Computed values

the reaction Co(CH3C(O)CHC(CH2)O)(acac)* → Co(acac)* + CH3C(O)CHC(CH2)O* on Si-terminated CoSi2(111), acac: acetylacetonate / RPBE//rev-vdW-DF2 (remark: the barrier may be too low, as DFT didn't follow the whole path; the barrier may be far too high, as the path may not begin at the reactant's lowest pose; the top lies below the separated reactants or products) / forward activation barrier from the adsorbed reactant -0.02 eV
aqueous cleavage of the Si-O bond of Si(OSiH3)F2-OSiH3 (a cluster model of SiO2) by water (helped by acetic acid), 3 added explicit waters, c(etchant) = 1 mol/L, along the associative path / PBE0-D3(BJ)/SMD//B3LYP-D4 (remark: this method missed its lab check) / ΔG‡ at 25 °C (maximum rise in G from the reactants or any prior minimum) 50.1 kJ mol⁻¹ / log10 k (Eyring, per bond, k in s⁻¹, 25 °C, 1 M etchant) 4.0
structural model 3 of SiO2 on (001)-oriented Si, Si vacancy (charge -1; spin moment 1 μB; 4.8 Å into the Si from the interface; nearest its centre are Si at 0.8 Å, Si at 2.1 Å and Si at 2.1 Å) in a stack / PBEsol on HSE06 geometries (remark: atoms' shifts narrowly missed their lab check; one small model of the interface; atoms move off their sites) / initial-state Si 2p binding-energy shift caused by the defect (mean over 2 atoms 3.9 Å from the defect's centre, the 3rd highest in value of 3 sorts there) -0.44 eV / defect-induced Si 2p BE shift without final-state effects (one atom 3.9 Å from the defect center, 2nd highest signed value of the 3 site types there) -0.38 eV / initial-state Si 2p core-level shift (CLS) in binding energy due to the defect for a single atom at 3.9 Å from its centre (highest in value of 3 inequivalent sites there) -0.28 eV / defect-induced initial-state ΔE_B(Si 2p) for one atom at a distance of 4.3 Å from the defect center -0.26 eV
rock-salt Al0.67Sc0.33N doped with 4.17 at.% B (cation basis), σ = 0, single SQS configuration, Al30Sc16B2N48 / r2SCAN+rVV10 / Q_Bader(Al), mean 2.52 e / Q_Bader(Sc), mean 1.89 e / Q_Bader(B), mean 2.24 e / Q_Bader(N), mean -2.30 e
the gas-phase dissociative ionization e⁻ + ReH4 → ReH3⁺ + H + 2 e⁻ / PBE0-D3(BJ)//ωB97X-D3(BJ) (remark: not checked against measurements) / thermochemical threshold E_th(0 K) 10.41 eV
H interstitial at the interface of coherently strained Si0.5Ge0.5 on Si(001), 1.4 Å from interface 1 toward the Si0.5Ge0.5 bulk, bonded to 1 Ge and 1 Si when q = +1, to 1 Si when q = -1 / HSE (remark: one site in one model; one charge is only metastable; this method missed its lab check) / defect transition level (0/-1) above E_V of Si0.5Ge0.5 -0.06 eV / depth of the (0/-1) level below the Si0.5Ge0.5 conduction band minimum 0.79 eV / ε(0/-1) − E_VBM, Si 0.45 eV / trap depth below the Si conduction band, 0/-1 transition 0.67 eV
structural model 2 of GeO2 on (001)-oriented Ge, mean line of the regular Ge atoms inside the Ge in a stack / r2SCAN ΔSCF on HSE06 geometries (remark: one small model of the interface) / difference of the Ge 2p binding energy from that of gaseous GeH4 (the solid's counted from the valence band maximum of Ge, and the gas's from the vacuum level) -7.46 eV
rhenium (No. 194), vacancy-assisted Ti migration, substituting for Re, as a complex with a vacant Re site / r²SCAN (remark: this method missed its lab check on differences between solutes) / Q with thermal equilibrium vacancies 4.61 eV / diffusion activation energy at constant vacancy concentration 1.36 eV
monoclinic hafnia, N_O-H_i, O site surrounded by 4 Hf atoms averaging 2.20 Å away, m_tot(q = -1) = 1 μB, m_tot(q = -2) = 0 μB, q = -1 not in its ground-state configuration / DD-r2SCAN (remark: one charge is never the lowest (negative U); the pair isn't bound at some charges; such values missed their lab check) / E(q = -1, R_eq of q = -2) − E(q = -1, R_eq of q = -1) 1.76 eV / Huang–Rhys factor S for relaxation in charge state -1 from the geometry of charge state -2 51 / effective phonon frequency ħΩ for charge state -1 in the -1/-2 configuration coordinate diagram 31 meV / E(q = -2, R_eq of q = -1) − E(q = -2, R_eq of q = -2) 2.09 eV / Huang–Rhys factor S for relaxation in charge state -2 from the geometry of charge state -1 50 / effective phonon frequency ħΩ for charge state -2 in the -1/-2 configuration coordinate diagram 39 meV
amorphous InGaZnO4 (a-InGaZnO4), Ga atom (bonded to 5 O; 3.85 Å from the defect) at an O vacancy holding one H (charge -1; as H on metal; the missing O was bonded to 3 In and 1 Zn; nearest metals Zn at 1.7 Å, In at 2.0 Å, In at 2.3 Å, In at 2.3 Å and Zn at 3.0 Å) / LAK on r2SCAN geometries (remark: such values missed their lab check; a learned potential made the glass; it may ionize in a larger cell; metals trap two of the electrons, and in HSE06 such forms are almost never as stable as charge +1) / NQCC C_Q for Ga-71 -7.7 MHz
interstitial H near the interface of Al2O3 on As-terminated In0.5Ga0.5As(001), in In0.5Ga0.5As at a distance of 1.3 Å from its lower As-terminated (001) interface with Al2O3 (no. 2), 1-fold As-coordinated at q = +1, 1-fold at q = -1 / HSE (remark: one site in one model; one charge is only metastable; not converged with the cell's size; this method missed its lab check; includes rebonding) / configuration-coordinate difference ΔQ between the +1 and -1 charge states 22.6 amu^½ Å
c-CCH(O)CH2CH2CCHCH2CH2/Rh(111) / optB88-vdW//rev-vdW-DF2 (remark: the same calculation in rev-vdW-DF2 missed its lab check) / formation energy (gas-phase references: H2O, CH4, H2) 7.16 eV
monoclinic (P21/c) ZrO2 with Sb on 18.8% of the cation sites and compensating vacancies on 4.69% of the O sites, stress-free, one quasi-random Zr26Sb6O61 cell / GGA-PBEsol (remark: not checked against measurements) / total energy difference with respect to the polar Pca2_1 polymorph -5.5 meV per formula unit
decomposition of chemisorbed or physisorbed CH3NCH2 to surface-bound CH3NCH and H on Al/Sc-terminated Al3Sc(111) / rev-vdW-DF2 (remark: not checked against measurements) / reaction energy at infinite separation of the adsorbed species 0.09 eV
Mo(110)-(2×1) with 0.5 ML of O in threefold hollow sites, surface Mo atom (bonded to O and 10 Mo, and to Cl of the adsorbate; 1.1 Å below the adsorbate-free surface's top heavy atom; one of 4 alike) beside the adsorbed product of the step TiCl4 → TiCl3* + Cl*, adsorbate coverage of 0.89 per nm² / r2SCAN ΔSCF on r2SCAN+rVV10 geometries (remark: its lab check passed, but had no case like this; the product may have lower forms) / Mo 3d5/2 BE (vs. E_F, one-point calibration to experiment) 228.04 eV / Mo 3d5/2 binding energy shift relative to the substrate peak 0.14 eV / initial-state Mo 3d5/2 chemical shift referenced to the substrate signal 0.31 eV / final-state term of ΔE_B(Mo 3d5/2) relative to the substrate peak -0.17 eV
reaction AlH(CH3)2* → Al(CH3)2* + H* on Al-terminated θ-CuAl2(001) precovered with 2.2 acac per nm², 1.83 nm² cell, acac: acetylacetonate / harmonic transition-state theory on r2SCAN+rVV10//rev-vdW-DF2 (remark: the same calculation in rev-vdW-DF2 missed its lab check on clean surfaces' barriers; the layer has a lower arrangement that the search missed; the surface itself rearranges; counts from the reactant's rearranged layer) / log10 of the reactive sticking coefficient at 300 °C, neglecting site blocking by the layer 0.0
beta-silicon carbide, W_C center / DD-RSH-CAM (remark: a charge may not be stable; a further charge may be stable) / q_max (stable charge states) 4 e
amorphous oxide with a metal composition of In:Ga:Zn = 2:1:1, O atom (bonded to 1 In, 1 Ga and 1 Zn at 1.86 to 2.05 Å), no defects, quench #3 / r²SCAN (remark: such values missed their lab check; a learned potential made the glass) / C_Q(¹⁷O) 5.83 MHz / electric field gradient asymmetry parameter 0.35
gaseous CrOCl3⁺, singlet, cation of: trichlorooxochromium / r2SCAN-D4//ωB97X-D3(BJ) / electronic energy difference (triplet minus singlet) 2.21 eV
the gas-phase dissociative ionization e⁻ + TaHCl4 → TaCl4⁺ + H + 2 e⁻ / r2SCAN-D4//ωB97X-D3(BJ) (remark: not checked against measurements) / thermochemical threshold E_th(0 K) 9.51 eV
gas-phase reaction GaMe2(NEt2) → GaHMe2 + EtN=CHMe / transition-state theory on r2SCAN-D4//PBE0-D3(BJ) (remark: not checked against measurements) / common logarithm of the unimolecular rate coefficient in the high-pressure limit (s⁻¹), 200 °C -1.7 / common logarithm of the unimolecular rate coefficient in the high-pressure limit (s⁻¹), 300 °C 0.9 / common logarithm of the unimolecular rate coefficient in the high-pressure limit (s⁻¹), 400 °C 2.8
decomposition of chemisorbed or physisorbed CH3CH(CH3)CH3 to surface-bound CH3C(CH3)CH3 and H on N/Ti-terminated TiN(100) / r2SCAN+rVV10//rev-vdW-DF2 (remark: not checked against measurements) / reaction energy at infinite separation of the adsorbed species 0.82 eV
single Cu adatom on a single pseudomorphic layer of Pt on Ru(0001) / GGA-PBEsol (remark: the same calculation in r2SCAN+rVV10 missed its lab check on metal adatoms; the added element's arrangement is assumed) / energy change on adsorbing an isolated atom on the surface (negative if bound) -3.276 eV
wurtzite AlN with B on 8.33% of the cation sites, with the dopants confined to every second basal plane, stress-free, Al44B4N48 cell / r2SCAN+rVV10 / static k value perpendicular to the c-axis at fixed strain 8.45 / ε_33^S (static) 9.41